First-principles data

[HSE06//r²SCAN+rVV10] O/Cl-Ge(111) (one Cl atop every surface Ge, 21.7 O per nm²), reaction 1/2 O2(g) → O(surface), lateral cell area of 1.25 nm² (remark: r2SCAN+rVV10 missed its lab check on metals; a rebuilt layer, which a real surface needn't reach): mean reaction energy (from zero up to this coverage) = -2.38 eV, mean reaction energy (from 14.4 per nm² up to this coverage) = -2.64 eV